Computed values

When the Sr-Hg-In compound Sr2HgIn3 (P3m1, no. 156) is calculated with r2SCAN meta-GGA, the net spin moment is 0.0 Bohr magnetons per atom.
When ordered Bi2Te0.5S2.5 (Cm, no. 8) is calculated with r2SCAN+rVV10, the net spin moment is 0.0 Bohr magnetons per atom.
When the erbium nickel gallium sulfide Er3NiGaS7 (P63, no. 173) is calculated with r2SCAN+rVV10 (remark: 4f moments left out), the net spin moment is 0.0 Bohr magnetons per atom.
We ran r2SCAN meta-GGA on the rubidium gold oxide RbAuO2 (Cmcm, no. 63) and found that its net spin moment is 0.0 Bohr magnetons per atom.
We ran r2SCAN+rVV10 on the cerium scandium silicide CeScSi (I4/mmm, no. 139) and found that its net spin moment is 0.7 Bohr magnetons per atom.
When Li4Ni3Mn3W2O16 (Cm, no. 8) is calculated with r2SCAN+U, the net spin moment is 0.0 Bohr magnetons per atom.
When Mg23Al30 (R-3) is calculated with r2SCAN meta-GGA, the net spin moment is 0.0 Bohr magnetons per atom.
We ran r2SCAN meta-GGA on ordered Hf0.5Zr0.5O2 (P21, no. 4) and found that its net spin moment is 0.0 Bohr magnetons per atom.